Computed values

Q: What does HSE06 on r²SCAN geometries give for a Ga atom (bonded to 4 O; 3.24 Å from the defect) at interstitial H (charge -1; as H on metal; nearest metals Ga at 1.6 Å, Ga at 2.3 Å, In at 2.5 Å, Ga at 3.0 Å and Ga at 3.2 Å) in amorphous InGaZnO4 (cooled at 270 K/ps) (remark: such values missed their lab check; a learned potential made the glass; usually not the lowest form at this charge)?
A: The ⁷¹Ga NMR quadrupolar coupling parameter C_Q is -16.5 MHz.